DFT results

Compound & Symmetry & System & Functional & Remark & Result \\
\hline
non-crystalline In-Zn oxide of metal composition In:Zn = 5:1 & - & O atom (bonded to 4 In; 3.48 Å from the defect) at an O vacancy (charge 0; the missing O was bonded to 4 In; nearest metals In at 1.8 Å, In at 2.0 Å, In at 2.8 Å, In at 2.8 Å and In at 3.7 Å) & r2SCAN & not checked against measurements; a learned potential made the glass; the structure isn't a minimum in HSE06; it may ionize in a larger cell; includes a lasting rearrangement of the glass; with the core hole its sign may differ & initial-state O 1s core-level binding energy shift relative to the O average in the defect-free film -0.59 eV; initial-state O 1s core-level shift (CLS) from the same atom's binding energy in the pristine structure -0.46 eV \\
amorphous In-Ga-Zn oxide (In:Ga:Zn = 3:1:2) & - & 24 Zn atoms, defect-free, quenched sample 6 & r2SCAN & such values missed their lab check; a learned potential made the glass & absolute zinc-67 quadrupolar coupling C_Q averaged over all zinc atoms 18.0 MHz; mean absolute ⁶⁷Zn C_Q of the 15 ZnO4 sites 20.7 MHz; mean absolute ⁶⁷Zn C_Q of the 7 ZnO5 sites 13.5 MHz \\
first activated complex in the rupture of the Si-Ge bond of the SiGe model cluster SiH$_2$F-GeH$_3$ by H2O in aqueous medium & - & 3 further explicit waters, in pure water, associative path; at this point: Si-O forms and 2 H transfers & ωB97M-V/SMD//B3LYP-D4 & - & Wiberg index of the scissile Si–Ge bond to the leaving group 0.93; net atomic charge of the silicon centre from intrinsic atomic orbitals 0.97 e; IAO charge on the leaving Ge 0.14 e; Wiberg bond order of the Si–O bond being formed 0.45 \\
transition state of the gas-phase ligand exchange Ru(Me-amd)2(CO)2 + Si2H6 → RuH(Me-amd)(CO)2 + CH3NC(CH3)N(CH3)SiH2SiH3 & - & singlet path, step 1 of 2; Me-amd: N,N'-dimethylacetamidinate & ωB97X-D3(BJ) & - & distance between the Si and N atoms that become bonded in the reaction 2.75 Å; bond order (Mayer) of the Si–N bond formed on going from reactants to products 0.06 \\
amorphous In-Ga-Zn-O (In:Ga:Zn = 3:2:1) & - & Zn atom (neighbours O at 1.87, 1.91 and 2.06 Å; nearest metal Ga at 2.66 Å; 1.68 Å from the defect) at an O vacancy holding one H (charge 0; as H on metal; the missing O was bonded to 1 Ga and 3 Zn; nearest metals Zn at 1.7 Å, Ga at 1.8 Å, Zn at 2.0 Å, In at 3.2 Å and Ga at 3.5 Å) & HSE06 on r²SCAN geometries & not checked against measurements; a learned potential made the glass; the isotropic part lacks core polarization; this form is never the stable one in HSE06 & a$_{iso}$(⁶⁷Zn) 153 MHz; zinc-67 principal hyperfine parameter A of smallest magnitude 140 MHz; zinc-67 principal hyperfine parameter A of intermediate magnitude 145 MHz; ⁶⁷Zn hyperfine coupling A$_{zz}$ (largest-magnitude principal value) 174 MHz \\
clean NiSi(010) (Pnma setting, b the shortest axis) & - & Cl atom (in Cl2Ga; bonded to Ga) of reacted GaCl3 (split into Cl2Ga (on Ni and Si) and Cl (on Si)), coverage 0.89 per nm² & r²SCAN on r²SCAN+rVV10 geometries & the thin slab distorts; the surface is metastable, as it has a lower form; other products may be lower & Bader charge on Cl in the ground state -0.57 e; Bader charge of Cl with the core hole (hole charge included) 0.06 e; change in adsorbate Bader electron population from the ground state to the core-hole state (overestimates electron transfer) 0.72 \\
otherwise hydrogen-covered germanium (110) face & - & band of the Si-H stretch of SiH2 bonded to Ge and Si (2 modes per cell) at the reacting site after the step Si2H6(g) → Si2H5* + H* (at two bonded surface atoms (bare Ge and bare Ge)), 1.4 nm² cell & rev-vdW-DF2 & the product may have lower forms & harmonic freq. (intensity-weighted avg.) 2091 cm-1 \\
isolated Kr⁰–I⁰ atom pair & - & lowest electronic state found, classical scattering by the repulsive part of the potential, by centre-of-mass energy & scalar-relativistic CCSD(T) & not checked against measurements & diffusion cross section at 100 eV 5.70 Å²; diffusion cross section at 300 eV 3.44 Å²; diffusion cross section at 1000 eV 1.85 Å²; diffusion cross section at 3000 eV 0.966 Å² \\
isolated V⁰–Cd⁰ atom pair & - & lowest electronic state found, the interaction energy over the bare nuclei's repulsion & scalar-relativistic r²SCAN & not checked against measurements; r2SCAN's free V atom has a configuration that isn't the lowest in CCSD(T) & Coulomb screening function at an internuclear distance of 1 Å 0.00873; Coulomb screening function at an internuclear distance of 1.1 Å 0.00636; Coulomb screening function at an internuclear distance of 1.2 Å 0.00468; Coulomb screening function at an internuclear distance of 1.3 Å 0.00339; Coulomb screening function at an internuclear distance of 1.4 Å 0.00244; Coulomb screening function at an internuclear distance of 1.5 Å 0.00176 \\
adsorbate-free Rh(111) & - & Cl atom (in ClMoO2; bonded to Mo) of the adsorbed product of the step MoO2Cl2 → MoO2Cl* + Cl*, coverage 1.01 per nm² & r²SCAN on r²SCAN+rVV10 geometries & the product may have lower forms & Bader charge on Cl in the ground state -0.51 e; Bader charge of Cl with the core hole (hole charge included) 0.04 e; change in adsorbate Bader electron population from the ground state to the core-hole state (overestimates electron transfer) 0.73 \\
splitting of adsorbed SiH$_3$ into adsorbed SiH$_2$ and one hydrogen adatom on the silicon-terminated (10$\bar{1}$1) plane of hexagonal MoSi$_2$ & - & - & rev-vdW-DF2 & not checked against measurements & Δ$_r$E for separately adsorbed species -0.45 eV \\
IGZO & P2/m & zinc vacancy complexed with an aluminum-on-zinc substitution, with its cations ordered, in its lowest form at each charge & HSE06 & not checked against measurements & lowest principal value of the defect elastic dipole, q = -1, Fermi energy at the valence-band maximum (expansion positive) -9.6 eV; second-largest principal value of the elastic dipole tensor P$_{ij}$ at q = -1 with the Fermi level at the valence band edge (positive sign for expansion) -5.9 eV; largest eigenvalue of the defect force-dipole tensor at charge -1, with the Fermi level at the valence band edge (positive when the defect expands the lattice) -5.0 eV \\
a-Ta$_2$O$_5$ slab with 4.7 surface OH per nm² & - & reaction Ru(tmm)(CO)3 → Ru(tmm)(CO)2* + CO (Ru(tmm)(CO)3 = tricarbonyl(trimethylenemethane)ruthenium) at a full inhibitor layer of acetylacetone (enol) (bound by Hacac + OH* → C5H7O2* + H2O; 3.1 per nm²), less one molecule per cell,, 1.27 nm² cell, gas at 10 Pa & transition-state theory on r²SCAN+rVV10 & not checked against measurements; an unconfirmed saddle; one patch of a glass that a learned potential made; the slab has a lower form; with estimated vibrations & k$_B$ T² d ln k/dT for the reaction from the adsorbed state at 250 °C 1.64 eV; log10 A (s⁻¹), reaction from the adsorbed state, 250 °C 14.2; lg(k/s⁻¹) for the reaction starting from the adsorbed state, 250 °C -1.7; log10 of the reverse rate constant in s⁻¹ at 250 °C 11.0; decadic logarithm of the reaction probability per incident molecule at 250 °C -11.9 \\
gas-phase reaction Al(CH3CH(CH3)O)(CH3)2 + Si(OH)2(OSiH3)2 → Al(OSi(OH)(OSiH3)2)(CH3CH(CH3)O)(CH3) + CH4 & - & second reactant: a molecular model of a geminal silanol; surface modeled: silica & ωB97M-V//ωB97X-D3(BJ) & - & Eckart-barrier tunneling enhancement factor at the highest saddle point at 100 °C 1; Eckart-barrier tunneling enhancement factor at the highest saddle point at 200 °C 1; Eckart-barrier tunneling enhancement factor at the highest saddle point at 300 °C 1; Eckart-barrier tunneling enhancement factor at the highest saddle point at 400 °C 1 \\
initially bare Si(100), with buckled dimers (p(2×2)), then modified (added HF: 5.1 per nm²) & - & recoil ejection of F from the surface, kick along the outward normal to the F atom, which has 1 F-Si bond to the surface and is outermost, 1.18 nm² cell at 0 K & r²SCAN+rVV10 on r²SCAN geometries & the same calculation in r2SCAN missed its lab check on differences between elements' cohesive energies & vertical dissociation energy for removing a neutral fluorine atom at fixed geometry 6.27 eV \\
α-aluminum trifluoride & - & carbon-on-fluorine substitution & r²SCAN with HSE06 band edges & a charge may not be stable; an unsure finite-size correction; the host's gap may be too narrow & charge-state transition level (-2/-3) referenced to the VBM 10.34 eV; charge-state transition level (-2/-3) under the CBM 0.17 eV \\